Simulation summary

Within HSE06 on r2SCAN geometries, an O atom (bonded to 1 In, 1 Ga and 2 Zn; to 1 Ga and 2 Zn without the defect; 2.47 Å from the defect) at an O vacancy holding two H (charge 0; as two H on metals; the missing O was bonded to 2 In, 1 Ga and 1 Zn; nearest metals Zn at 1.7 Å, Ga at 2.0 Å, In at 2.8 Å, In at 2.8 Å and In at 3.2 Å) in amorphous indium gallium zinc oxide with an atomic ratio of In:Ga:Zn = 3:2:1 (remark: such values missed their lab check; a learned potential made the glass; includes a lasting rearrangement of the glass) is found to have a nuclear quadrupole coupling constant C_Q of ¹⁷O of -2.66 MHz. Al at an interstitial site in sphalerite (zinc sulfide) (in the growth that favours it most, with chemical potentials relative to the elements of -0.28 eV for Al) was studied in r2SCAN with HSE06 band edges (remark: a lower state may be missing; not checked against measurements), where its formation energy at the VBM for charge state +2 equals -0.24 eV and its formation energy at the VBM for charge state -1 equals 7.86 eV. Within optB88-vdW//rev-vdW-DF2, CH3OH adsorbed on Ru(10-15) precovered with 1.2 dmpd per nm² (1.69 nm² cell, dmpd: 2,4-dimethylpentadienyl) (remark: the same calculation in rev-vdW-DF2 missed its lab check on clean surfaces) is found to have an E_ads (negative if bound) of -0.99 eV. Within DD-PBE0 on HSE06 geometries, a pair made of B at the C position and vanadium at the Si position in 4H-silicon carbide (4H polytype, charge -1, spin 1/2, on the quasi-cubic site of C and the quasi-cubic site of Si, about Cs symmetry, nucleus: Si with 4 C at 1.86 to 1.90 Å, 3.0 Å from the atom with the most spin, mean of 2 alike) (remark: a mean over unlike nuclei or directions; sensitive to the k-mesh) is found to have an atomic spin population (Voronoi partitioning) of 0.008 electrons.